{"compound": "trigonal dipotassium hexafluorotitanate (K2TiF6)", "space_group": "P-3m1", "system": "(10-10) surface plane, K termination above F, from the bulk band edges", "method": "r²SCAN", "E_vac − E_CBM [eV]": 2.41}
{"compound": "(332)-oriented cubic ordered In1.5Ga0.5O3 surface", "space_group": "Ia-3", "system": "O (out of In2O2) termination above half a plane of In2O2, In4O6 (out of In4O8) and O, from the bulk band edges", "method": "r²SCAN", "E_vac − E_CBM [eV]": 4.95}
{"compound": "SrHf4(AsO4)6", "space_group": "R-3", "system": "(01-12) surface, ending in As over O, from the bulk band edges", "method": "HSE06", "E_vac − E_CBM [eV]": 2.45}
{"compound": "(110)-oriented monoclinic Ca2CuF8 surface", "space_group": "C2/m", "system": "F termination above Ca, from the bulk band edges", "method": "r²SCAN", "remark": "The electron affinity lies outside the usual range, so it may be wrong", "E_vac − E_CBM [eV]": 7.14}
{"compound": "(131)-oriented alpha-iron tetraphosphide surface", "space_group": "P21/c", "system": "7 P termination above 5 P, from the bulk band edges", "method": "HSE06", "E_vac − E_CBM [eV]": 3.77}
{"compound": "(112)-oriented orthorhombic InCrO4 surface", "space_group": "Cmcm", "system": "O termination above O, O, O and Cr, from the bulk band edges", "method": "HSE06", "E_vac − E_CBM [eV]": 5.18}
{"compound": "(10-12)-oriented trigonal TbAl3Cl12 surface", "space_group": "P3112", "system": "Cl termination above 2 Cl, from the bulk band edges", "method": "HSE06", "remark": "4f levels left out", "E_vac − E_CBM [eV]": 3.38}
{"compound": "(110)-oriented tetragonal Zn2SnSiAs4 surface", "space_group": "I-4", "system": "As termination above ZnSi, from the bulk band edges", "method": "r²SCAN", "E_vac − E_CBM [eV]": 4.30}